Simulation summary

Q: What does r²SCAN give for Ti2Ga3 on diamond(110)?
A: The γ_int is 3.71 J m⁻².

Q: What does r2SCAN with HSE06 band edges give for a crystalline niobium carbide gate on hafnium oxide, interfacial oxygen 4.5 nm⁻² (remark: a learned potential made the glass; doubtful)?
A: The φ_Bp is 4.012 eV.

Task: estimate the r2SCAN+rVV10 with HSE06 band edges result for yttrium(0001) on a lanthanum oxybromide (001) substrate.
Answer: φ_Bn 0.76 eV

Task: estimate the r2SCAN with HSE06 band edges result for silicon(001) contacted by Sr5Si3, with Se segregation (remark: this method failed its lab check).
Answer: φ_Bn 0.23 eV and φ_Bp 0.89 eV

Q: What does r²SCAN give for Ga in place of Si at the interface of C54-TiSi2(010) on Si(001) (0.67×10¹⁴ per cm²) (remark: the contact is strongly strained; the reference site may not be converged; an idealized interface; this method failed its lab check)?
A: The segregation energy relative to bulk silicon is -1.11 eV and the difference in dopant formation energy, interface minus bulk C54-TiSi2 is -0.76 eV.

Task: estimate the r²SCAN result for TiC(111)/4H-SiC(000-1) contact with interfacial Mo_Ti substitution (3.05×10¹⁴ per cm²) (remark: an idealized interface; this method failed its lab check on Si and Ge).
Answer: energy with respect to the main interfacial site when replacing titanium in the first atomic layer of TiC 0.82 eV, energy on the Ti site in the third TiC atomic layer relative to the main interface site 0.00 eV and relative energy (Ti site in bulk-like TiC vs. main interface site) -0.10 eV

Q: What does r2SCAN+rVV10 with HSE06 band edges give for a Na3AgO2(110)/zinc gallate (100) heterostructure?
A: The band offset VBM(Na3AgO2) − VBM(ZnGa2O4) is 2.00 eV and the band offset CBM(Na3AgO2) − CBM(ZnGa2O4) is -0.13 eV.

Q: What does r2SCAN+rVV10 give for NaInSe2(10-14) on ScAlN2(110) [wurtzite (10-10)]?
A: The work of interfacial separation is 0.93 J m⁻², the minimum distance across the interface d_min is 2.16 Å and the interface dipole barrier is 0.34 eV.

Q: What does r2SCAN+rVV10 with HSE06 band edges give for the gallium(111)/RbNdS2(10-14) interface (remark: this method failed a lab check: a barrier's change between two metals on one substrate; 4f levels left out)?
A: The φ_Bn is 0.61 eV and the φ_Bp is 2.46 eV.

Q: What does r2SCAN+rVV10 with HSE06 band edges give for ML antimonene contacted by zirconium silicon sulfide (remark: this method failed a lab check: a barrier's change between two contacts, against spectra)?
A: The φ_Bn is 1.244 eV and the φ_Bp is 0.225 eV.

Q: What does r²SCAN give for Nb3Cu on amorphous Al2O3 (remark: a learned potential made the glass)?
A: The Φ_m,vac (separated metal slab) is 3.962 eV and the unrelaxed W_sep is 2.092 J m⁻².

Q: What does r2SCAN with HSE06's opening give for amorphous SiO2/largely crystalline HfO2 with an oxide layer of 75% Na and 25% Dy (remark: a learned potential made the glass; 4f levels left out)?
A: The theoretical slab E_g is 4.610 eV.

Task: estimate the r2SCAN+rVV10 result for zinc aluminum telluride (100) on zinc selenide (110).
Answer: work of interfacial separation 0.12 J m⁻², minimum distance across the interface d_min 3.59 Å and interface dipole barrier -0.14 eV

Task: estimate the r2SCAN+rVV10 result for lead(001) on a polar orthorhombic hafnia-type hafnium oxide (100) substrate.
Answer: interfacial separation 2.84 Å

Q: What does r²SCAN give for a crystalline Ru3Hf gate on hafnium oxide (remark: a learned potential made the glass; this method failed its lab check)?
A: The metal gate effective work function is 4.213 eV.

Q: What does r²SCAN give for Er3Si5 on InGaP2(110)?
A: The γ_int is -0.19 J m⁻².